Sb4BNAs4 (I-4, no. 82) / r²SCAN+rVV10 / average DOS within approximately ±0.2 eV of the Fermi level 0.033 states/eV per atom
NaScOsH6 (F-43m, no. 216), at 8 GPa / GGA-PBEsol / lowest optical-branch frequency at the BZ center (negative for an imaginary mode) 213.1 cm-1
ordered InP0.2As0.6Sb0.2 (R3m, no. 160) / r²SCAN / lowest optical-branch frequency at the BZ center (negative for an imaginary mode) 29.00 cm-1 / mean phonon thermal conductivity κ_ph at a temperature of 300 K 12.72 W/m-K / phonon thermal conductivity κ_ph in the plane normal to c at 300 K 13.93 W/m-K / lattice contribution to the c-axis thermal conductivity at 300 K 10.31 W/m-K / directionally averaged lattice thermal conductivity at 300 K without isotope scattering 12.76 W/m-K
Zn2Cu (P4/nmm), -3.6% biaxial strain in the (001) plane / HISS / lowest optical-branch frequency at the BZ center (negative for an imaginary mode) 80.51 cm-1